Simulation summary

1. amorphous 2:3:1 indium-gallium-zinc oxide, O atom (neighbours Ga at 1.91 Å (which has 4 O), Ga at 2.12 Å (4 O), In at 2.15 Å (5 O), In at 2.57 Å (6 O); 2.4 Å from the defect) at an O vacancy (charge 0; the missing O was bonded to 2 In and 2 Ga; nearest metals In at 1.9 Å, Ga at 1.9 Å, Ga at 2.4 Å, In at 2.4 Å and In at 3.6 Å): r2SCAN ΔSCF (remark: not checked against measurements; a learned potential made the glass) core-level O 1s binding-energy shift (relative to its element's mean in the defect-free film) 0.22 eV
2. magnesium oxide (MgO), substitutional C on the O site, net spin 1 μB at charge +3 and 2 μB at charge +2, in a metastable form at charge +3: HISS (remark: it has rearranged away from the named sites; one charge is never the lowest (negative U); one vibration describes it poorly; such values missed their lab check) Huang Rhys factor (charge +3, from the geometry of charge +2) 67, effective phonon energy (charge +3, along the +3/+2 configuration coordinate) 25 meV, Huang Rhys factor (charge +2, from the geometry of charge +3) 79, effective phonon energy (charge +2, along the +3/+2 configuration coordinate) 30 meV, emission width at 0 K (electron capture at charge +3) 0.59 eV
3. atomic F adsorbed on Si-terminated tetragonal WSi2(112) precovered with 12.1 F per nm², 1.24 nm² cell: RPBE//rev-vdW-DF2 (remark: the same calculation in rev-vdW-DF2 missed its lab check on clean surfaces; the surface itself rearranges; the layer has a lower arrangement that the search missed; the search may have missed a lower arrangement of the layer; may include a further rebuilding of the surface) adsorption energy (negative if bound) -4.18 eV, change in adsorption energy from the clean surface (positive if weaker) 1.08 eV
4. HfO2 (Pca21), Sc on Hf's site, charge +1, spin 1, about C1 symmetry, nucleus: O with 2 Hf at 2.03 to 2.13 Å and 1 Sc at 2.13 Å, 2.65 Å from the atom with the most spin: HSE06 (remark: a lower, rearranged state exists; the electron may be partly the host's own) principal ¹⁷O hyperfine value (smallest in size) 0.31 MHz, principal ¹⁷O hyperfine value (middle in size) -4.74 MHz, principal ¹⁷O hyperfine value (largest in size) -13.4 MHz, core-polarization part of the isotropic ¹⁷O hyperfine coupling 5.04 MHz
5. Al₂O₃ on arsenic-terminated (001) In₀.₅Ga₀.₅As, As atom (bonded to 1 Ga at 2.48 Å, 1 As at 2.48 Å and 1 In at 2.63 Å; 1.4 Å from the defect's centre; 1.0 Å into the In0.5Ga0.5As from the interface) at an As dangling bond (backed by one As, one Ga and one In) with added F (charge -2; at the interface) in a stack: HSE06 ΔSCF (remark: atoms' shifts narrowly missed their lab check; one small model of the interface; the alloy is an ordered stand-in; the passivant doesn't stay bonded at the defect; the defect has rebonded away from its first site) core-level As 3d binding-energy shift (relative to the mean line inside the In0.5Ga0.5As without the defect) -0.48 eV
6. Al(CH3)2 adsorbed on Al/Sc-terminated Al3Sc(111) precovered with 2.5 (MeCp) per nm², 2.03 nm² cell: RPBE//rev-vdW-DF2 (remark: the same calculation in rev-vdW-DF2 missed its lab check on clean surfaces; the surface itself rearranges; may include a further rebuilding of the surface; the clean surface's cell may differ in width) change in adsorption energy from the clean surface (positive if weaker) 1.01 eV
7. the reaction Rh(EtCp)(CO)2* → Rh(cyclo[C(CHCH3)CHCHCHCH])(CO)2* + H* on Rh(111) precovered with 7.6 CO per nm², 1.57 nm² cell: harmonic transition-state theory on RPBE//rev-vdW-DF2 (remark: may be too fast, as any rise to the separated fragments isn't counted) log10 of the forward rate constant in s⁻¹ (200 °C) -4.1, log10 of the forward rate constant in s⁻¹ (300 °C) -1.3, log10 of the forward rate constant in s⁻¹ (400 °C) 0.7
8. baddeleyite (zirconium dioxide), substitutional Hg on the Zr site, charge -1, spin 1/2, about C1 symmetry: HSE06 (remark: this charge is never the stable one) net spin on all the Hg atoms 0.19 electrons, net spin on all the O atoms 0.82 electrons, net spin on all the Zr atoms -0.01 electrons
9. aluminum nitride (AlN), substitutional Be on the Al site, charge 0, spin 1/2, about C3v symmetry, nucleus: Al with 4 N at 1.89 to 1.91 Å, 4.97 Å from the atom with the most spin, mean of 3 alike: PBEsol on HSE06 geometries (remark: the isotropic part lacks core polarization) isotropic ²⁷Al hyperfine coupling a 1.34 MHz, axial ²⁷Al hyperfine coupling b (A∥ = a + 2b) 1.02 MHz
10. α-cristobalite SiO₂(101) surface with 4.9 single silanol groups per nm², band of the torsion of OH2 bonded to La (mixed with the torsion of OH bonded to Si; one mode per cell) at the reacting site before the step La-O-H* + HfCl4 → La-O-HfCl3* + HCl (earlier: LaCp3 binds at O-H and loses Cp as CpH, then H2O replaces the grafted group's Cp with OH, releasing CpH (twice)), 1.6 nm² cell: r2SCAN+rVV10 (remark: other bonds also changed, which the equation doesn't show; less sure, as it couples to atoms that were held) share of the named motion in the band 52 %
11. magnesium-doped germanium (Fd-3m) with a substitutional dopant concentration of 3.4×10²⁰ cm⁻³ (0.781 at.%), periodic array of neutral dopants, at the undoped r2SCAN lattice, no spin-orbit coupling, conduction band edge taken at L: TASK on r2SCAN geometries (remark: not checked against measurements) shift on doping of the lowest level into which the conduction band edge splits 0.027 eV, spectral weight of the lowest level into which the conduction band edge splits 73 %, shift on doping of the second-lowest level into which the conduction band edge splits 0.116 eV, spectral weight of the second-lowest level into which the conduction band edge splits 18 %
12. AbC CaB-stacked HfSSe on HfSe₂, with HfSSe ordered Se-Hf-S from the bottom, sites lettered from the bottom, anions in capitals, strained to a common lattice: HSE06-D3(BJ) on r2SCAN+rVV10 geometries (remark: not checked against measurements; sensitive to the layer spacing, which this method didn't relax) energy relative to AbC AbC stacking 134.82 meV per unit cell
13. orthorhombic Hf₀.₅Zr₀.₅O₂ capacitor with W(001) electrodes and 6.0 excess oxygen atoms per nm², O atom (bonded to 2 Zr at 2.11 to 2.18 Å and 1 W at 2.11 Å; 1.8 Å from the defect's centre; 2.0 Å into the orthorhombic Hf0.5Zr0.5O2 from the electrode's outer plane that the polarization points towards) at an O vacancy (2.1 Å into the orthorhombic Hf0.5Zr0.5O2 from the electrode's outer plane that the polarization points towards) in a stack: LAK ΔSCF on r2SCAN geometries (remark: atoms' shifts narrowly missed their lab check; one small model of the interface; the stack has a lower, rebuilt form) core-level O 1s binding-energy shift (relative to the same atom without the defect) 0.46 eV
14. reorganized amorphous Si₃N₄ network with fluorine and NH present, one impact of a neutral 50 eV Ar atom, incident at 30° from the normal, on a line that passes 0.63 Å from N 1.0 Å below the top and 1.27 Å from H 0.8 Å below the top, slab at 0 K: r2SCAN molecular dynamics (remark: one trajectory, not a mean; a learned potential made the glass) greatest recoil energy of any of the slab's F atoms 8.45 eV, greatest recoil energy of any of the slab's H atoms 3.16 eV
15. pristine In₀.₅Ga₀.₅As (110) facet, reacted O3 (split into O2 (on As and Ga) and O (on As and Ga)), coverage 0.69 per nm²: r2SCAN on r2SCAN+rVV10 geometries (remark: the alloy is an ordered stand-in; other products may be lower) shift of the vacuum level by the adsorbate (relative to the adsorbate-free surface) -0.05 eV
16. gas-phase dissociation SbMe2(NiPr2)⁺ → SbMe2⁺ + NiPr2: ωB97M-V//ωB97X-D3(BJ) (remark: not checked against measurements; the ion is at best metastable) dissociation energy at 0 K 2.66 eV
17. O interstitial close to the Si(001)/Al₂O₃ interface, 1.9 Å into the Si from interface 2, the lower (001) face of Si against Al2O3, bonded to 2 Si at charge 0, bonded to 2 Si at charge -2: HISS (remark: one site in one model; includes a wider rearrangement of the stack; its rebonding leaves an atom further out short of a bond; not converged with the cell's size; its depth differs with its charge; the same calculation in HSE06 missed its lab check) effective correlation energy U (charge -1) 0.05 eV
18. AbC BaC-stacked HfSSe on SnS₂, with HfSSe ordered S-Hf-Se from the bottom, sites lettered from the bottom, anions in capitals, strained to a common lattice: HSE06 on r2SCAN+rVV10 geometries (remark: not checked against measurements) valence band maximum relative to the vacuum above (at Γ) -6.333 eV, share of the valence band maximum on layer 1 from the bottom 0.00 %, share of the valence band maximum on layer 2 from the bottom 100 %, conduction band minimum relative to the vacuum above (at M) -4.999 eV, share of the conduction band minimum on layer 1 from the bottom 99 %, share of the conduction band minimum on layer 2 from the bottom 1 %
19. V_Ge near the interface of HfO₂/SiO₂ on Si₀.₇₅Ge₀.₂₅(001) strained to Si, 1.7 Å into the Si0.75Ge0.25 from interface 4, the lower (001) face of Si0.75Ge0.25 against SiO2, at a site bonded to 4 Si: HISS (remark: one site in one model; one charge is only metastable; the defect moves or rebonds away from this site; its rebonding leaves an atom further out short of a bond; not converged with the cell's size; the same calculation in HSE06 missed its lab check) transition level above valence band of Si0.75Ge0.25 (+2/+1) -0.29 eV
20. an O vacancy with added F near the interface of amorphous HfO2 on amorphous Al2O3, 0.9 Å into the amorphous HfO2 from interface 1: r2SCAN (remark: one site in one model; not checked against measurements) binding energy (positive if bound) relative to a free F atom (Fermi level at the CBM of amorphous HfO2) 5.42 eV
21. gallium nitride (GaN), substitutional As on the N site complexed with substitutional Mn on the Ga site, charge +1, spin 3/2, about Cs symmetry, nucleus: N with 1 Mn at 1.90 Å and 3 Ga at 1.98 Å, 1.9 Å from the atom with the most spin: HSE06 net p spin on the atom (in its PAW sphere) -0.089 electrons
22. amorphous 1:4:1 indium-gallium-zinc oxide, O atom (bonded to 2 Ga and 1 Zn; 3.67 Å from the defect) at interstitial H (charge -1; as a hydroxyl; nearest metals Ga at 2.5 Å, Zn at 2.5 Å, Ga at 2.5 Å, Ga at 2.5 Å and Ga at 2.7 Å): r2SCAN (remark: such values missed their lab check; a learned potential made the glass; metals trap two of the electrons, and in HSE06 such forms are almost never as stable as charge +1; includes a lasting rearrangement of the glass) quadrupole coupling C_Q of ¹⁷O 4.71 MHz, field-gradient asymmetry η 0.41
23. free-standing (101) slab of tetragonal (P42/nmc) HfO₂ with 6 cation layers, indexed on a 3.6 × 3.6 × 5.2 Å cell, bare, doped with 2 Gd for Hf and 1 O vacancy per 45 Å² cell, dopants in the middle layers: r2SCAN+rVV10 (remark: not checked against measurements; the doped film is only metastable) mean change on doping in the bond vectors of cation layer 1 (counted from the surface, mean of both faces) 0.19 Å, mean change on doping in the bond vectors of cation layer 2 (counted from the surface, mean of both faces) 0.29 Å, mean change on doping in the bond vectors of cation layer 3 (counted from the surface, mean of both faces) 0.24 Å
24. amorphous 3:1:1 indium-gallium-zinc oxide, O atom (bonded to 3 In and 1 Ga; 3.43 Å from the defect) at an O vacancy (charge +2; the missing O was bonded to 2 In and 1 Ga; nearest metals Ga at 1.7 Å, In at 2.1 Å, In at 2.3 Å, In at 3.2 Å and Ga at 3.3 Å): r2SCAN (remark: such values missed their lab check; a learned potential made the glass) quadrupole coupling C_Q of ¹⁷O -2.84 MHz, field-gradient asymmetry η 0.63